Calculated properties

Pd5 Sn1(010) surface [#65], 11.4 Å thick film | r²SCAN | surface energy: 1.67 J/m²
Fe4Pt3Ni [P4/mmm], (110) surface, 7.5 Å film | PBEsol | surface energy: 2.54 J/m²
Al5 Co1 Cu3 Ni1(110) surface [#99], 6.2 Å thick film | r²SCAN | surface energy: 1.48 J/m²
Au3 In3 Sn2(110) surface [#25], 7.1 Å thick film | PBEsol | surface energy: 0.55 J/m²
Cu3 Ga2 Pd4(10-10) surface [#164], 14.5 Å thick film | HISS (remark: doubtful: it includes the strain energy of another functional's geometry) | surface energy: 1.60 J/m²
Sc2Pd2Ag [P4/mbm], (100) surface, 3.7 Å film | HSE06 (remark: doubtful: it includes the strain energy of another functional's geometry) | surface energy: 1.44 J/m²
Ni4 Pt5(100) surface [#12], 8.0 Å thick film | mBEEF (remark: doubtful: it includes the strain energy of another functional's geometry) | surface energy: 1.69 J/m²
Zr3O2 [R-3c], (10-11) surface, 6.9 Å film | MS-PBEl (remark: doubtful: it includes the strain energy of another functional's geometry) | surface energy: 1.59 J/m²
Pt5Al [P-62m], (10-10) surface, 12.4 Å film | PET-OMat-S (machine-learned potential) | surface energy: 1.66 J/m²
CaAg2Sn [Pmmn], (001) surface, 10.6 Å film | HISS (remark: doubtful: it includes the strain energy of another functional's geometry) | surface energy: 0.64 J/m²
Au5 Pt4(110) surface [#139], 12.1 Å thick film | r²SCAN | surface energy: 1.74 J/m²
Mo2 Pt1 Ti3(010) surface [#65], 6.6 Å thick film | EAM (force field) | surface energy: 1.74 J/m²